Calculated properties

[WC] PbGe5 (C2/m), +1.5% uniaxial strain along [100]: calculated band gap E_g = 0.00 eV
[PET-MAD-S 1.6 (machine-learned potential)] B2 TiRh (Pm-3m) (remark: doubtful: the cell is unstable against strain in DFT): bulk modulus B = 163 GPa